Simulation summary

compound, space group, theory, m_e* [m0]
C6H11NO2, P-1, HSE06+D3(BJ), 2.09
SrZrO3, Pnma, HSE06, 0.65